Calculated properties

With PBEsol, with HSE06's band energies, we obtain for ordered W0.5Mo0.5Se2 (P-6m2) (carriers: holes) an acoustic phonons' share of the holes' resistance, to the nearest 5% of 5 % and a holes' density-of-states mass on HSE06's bands of 0.73 mₑ.